Simulation summary

CaLu3CO3 (Pmmm) / DFT (r2SCAN) / variation of reflectance R with polarisation at 555 nm: 11 points
(01-12) SnNaCl3 surface (R3c) / DFT (r2SCAN) / γ_surf: 0.10 J m-2
MgHf(BO3)2 (R-3) / hybrid DFT (HSE06) / theoretical smallest valence-to-conduction band separation at the same k-point: 6.95 eV
FeSc (Pm-3m) / DFT (r2SCAN) / net magnetization: 0.74 μB per atom